Computed values

Q: What does HSE give for Y3SBr7 (P3m1)?
A: The theoretical band gap is 4.3 eV.

Q: What does r²SCAN give for EuSi2 (P6/mmm)?
A: The interband ε2 (3 eV) is 7.9 and the interband ε2 (5 eV) is 11.

Task: estimate the r²SCAN result for Ba3Ga2Si3 (Cmcm).
Answer: electrons per atom (filled shells, Ba 5p) 6.0, band centre from the Fermi level (filled shells, Ba 5p) -13.81 eV, electrons per atom (filled shells, Ga 4s) 1.2, band centre from the Fermi level (filled shells, Ga 4s) -6.86 eV, electrons per atom (filled shells, Ga 4p) 2.7 and band centre from the Fermi level (filled shells, Ga 4p) -2.84 eV

Q: What does r²SCAN give for Er(ClO4)3·H2O (P-1)?
A: The mean electron effective mass is 5.80 m_e.

Q: What does r²SCAN give for rhombohedral Mg2Pd4GaSn (R-3m)?
A: The nearest neighbours (Pd–Ga) is 2.61 Å, the nearest neighbours (Mg–Pd) is 2.66 Å and the nearest neighbours (Pd–Sn) is 2.78 Å.

Task: estimate the r²SCAN result for Ba4SrIn5Sn (P-6m2).
Answer: bulk modulus 31 GPa

Task: estimate the r²SCAN result for La2PdAu3Ga4 (P-4m2).
Answer: nearest neighbours (Au–Ga) 2.54 Å, nearest neighbours (Pd–Ga) 2.56 Å and nearest neighbours (La–Au) 3.37 Å

Task: estimate the r²SCAN result for SmMgPt (P-62m).
Answer: colour CIELAB (L*) 81, colour CIELAB (a*) -5, colour CIELAB (b*) 7 and colour CIELAB (C*) 9

Task: estimate the r²SCAN result for Mg7Rh2Sn2 (Immm).
Answer: interband ε2 (3 eV) 13 and interband ε2 (5 eV) 5.3

Task: estimate the r²SCAN result for triclinic Er4(Te4O10)(SO4)4 (P-1).
Answer: mean Bader basin volume (Er) 12.8 Å³, mean Bader basin volume (Te) 19.7 Å³, mean Bader basin volume (S) 3.4 Å³ and mean Bader basin volume (O) 16.1 Å³

Task: estimate the r²SCAN result for monoclinic BaAuScS3 (P21/m).
Answer: shear modulus 26.7 GPa, Young's modulus 69.4 GPa, Poisson ratio 0.30, density 5.67 g/cm³, hydrostatic bulk modulus 56.8 GPa and universal anisotropy index 1.0

Task: estimate the r²SCAN result for La4InGe2 (I-42d).
Answer: mean Bader charge (La) 1.32 e, mean Bader charge (In) -1.59 e and mean Bader charge (Ge) -1.84 e